{"compound": "Er₆NiI₁₀", "space_group": "P1̄", "method": "r2SCAN+rVV10 shifted to the HSE06 gap", "refractive index at 589 nm (at 49° from c)": 1.88, "refractive index at 589 nm (another way at 49° from c)": 1.92, "refractive index at 589 nm (at 39° from a)": 2.13}